First-principles data

According to PW91, ordered Ba0.5Sr0.5TiO3 (Fm-3m) (remark: doubtful: the cell and its end members may not have kept one structure) has an enthalpy of mixing ΔH_mix from the Pm-3m end members SrTiO3 and BaTiO3 of 6.673 meV/atom.